DFT results

Zn₄V₂O₉ (space group #4), Sn substituting for vanadium by the study of a defect (r2SCAN, along one configuration coordinate) => width of the defect's emission band at half its height, at 300 K 0.51 eV, defect's Huang-Rhys factor 10.4
Sr₁₂Al₁₄O₃₃ (space group #82), Zn substituting for Al by the study of a defect (r2SCAN, along one configuration coordinate) => width of the defect's emission band at half its height, at 300 K 0.64 eV, defect's Huang-Rhys factor 30.7
8H-SiC, Co substituting for Si by the study of a defect (r2SCAN, along one configuration coordinate) => width of the defect's emission band at half its height, at 300 K 0.37 eV, defect's Huang-Rhys factor 3.1
Cu₂ZnSiTe₂S₂ (space group #5), Ni substituting for Si by the study of a defect (r2SCAN, along one configuration coordinate) => width of the defect's emission band at half its height, at 300 K 0.17 eV